Computed values

PtPd3 (Cmmm) by DFT-PBEsol → transverse speed of sound in a polycrystal 2.080 km/s, elastic Debye temperature 285.5 K
TiMnSb₂ (P3̄m1, trigonal) by HSE12 → transverse speed of sound in a polycrystal 2.595 km/s, elastic Debye temperature 303.7 K
Rh₃RuZr₂Hf₂ (P1, triclinic) by MACE-MPA-0 (machine-learned potential) → transverse speed of sound in a polycrystal 1.717 km/s, elastic Debye temperature 221.0 K
ordered Mg₀.₅Cd₀.₅Se (Amm2, orthorhombic), lattice fixed to that of MgCdTe₂ by DFT-r2SCAN → transverse speed of sound in a polycrystal 1.738 km/s, elastic Debye temperature 174.1 K
Rh6PdCu (C2) by PET-OMAD-S (machine-learned potential) → transverse speed of sound in a polycrystal 3.231 km/s, elastic Debye temperature 451.8 K
PtFe₂Mn₃ (P3m1, trigonal) by DFT-PBEsol (remark: not the ground state; doubtful) → transverse speed of sound in a polycrystal 3.485 km/s, elastic Debye temperature 512.3 K
MgZrGa6 (Cm) by PET-OMAD-S (machine-learned potential) → transverse speed of sound in a polycrystal 2.060 km/s, elastic Debye temperature 268.7 K
ordered AlAs₀.₅Sb₀.₅ (R3m, rhombohedral) by DFT-PBEsol → transverse speed of sound in a polycrystal 2.861 km/s, elastic Debye temperature 319.8 K
Pd₆FeMg (Cmmm, orthorhombic) by EAM (force field) → transverse speed of sound in a polycrystal 1.897 km/s, elastic Debye temperature 258.9 K
Al5PAs3Sb (Imm2) by DFT-r2SCAN → transverse speed of sound in a polycrystal 3.450 km/s, elastic Debye temperature 397.8 K
V6AlSn (P-3) by PET-MAD-S 1.6 (machine-learned potential) → transverse speed of sound in a polycrystal 2.470 km/s, elastic Debye temperature 341.0 K
Ga₃Co₂Mn (P4/mmm, tetragonal) by DFT-PBEsol → transverse speed of sound in a polycrystal 2.975 km/s, elastic Debye temperature 433.9 K
thallium hexafluoroantimonate (R3̄, rhombohedral) by DFT-r2SCAN → transverse speed of sound in a polycrystal 1.302 km/s, elastic Debye temperature 172.5 K
Pd₆PtCr (P4/mmm, tetragonal) by DFT-r2SCAN → transverse speed of sound in a polycrystal 2.139 km/s, elastic Debye temperature 291.5 K
Rb2AgP (Cmcm) by DFT-r2SCAN → transverse speed of sound in a polycrystal 1.573 km/s, elastic Debye temperature 166.0 K
YPd (Cmcm), on the lattice of YCu by DFT-r2SCAN → transverse speed of sound in a polycrystal 2.017 km/s, elastic Debye temperature 243.2 K